Computed values

HSEsol gives IrPt [Pmma] (constrained to the CoPt lattice) a frequency of the lowest Γ-point optical mode (negative values denote imaginary frequencies) of 87.72 1/cm. r2SCAN+SOC predicts that ZrTa2TiSi2 [Cm] has a mean atomic volume of 16.6 A^3/atom. DFT-r2SCAN gives HfZr2VN4 [P2/m] a DOS within ~0.2 eV of EF of 0.215 states/eV per atom, an electron spin polarization in an energy window around EF of -28.64 % and a maximum site-projected spin moment of 1.874 μ_B. HISS gives InGeSb2 [R-3m] a frequency of the lowest Γ-point optical mode (negative values denote imaginary frequencies) of 72.94 1/cm.